formula	symmetry	system	theory	remark	A$_{iso}$(¹³C) [MHz]	¹³C anisotropic hyperfine parameter b (A∥ = a + 2b) [MHz]
4H-SiC	P6$_{3}$mc	defect pair of substitutional scandium on the silicon site and substitutional magnesium on the silicon site, 4H polytype, charge +1, spin 2, on the hexagonal site of Si and the quasi-cubic site of Si, about Cs symmetry, nucleus: C with 3 Si at 1.85 to 1.86 Å and 1 Mg at 2.15 Å, 6.63 Å from the atom with the most spin	r²SCAN on HSE06 geometries	the ground state is unsure; in a test radical the isotropic part was over 25% off the all-electron value	15.3	8.82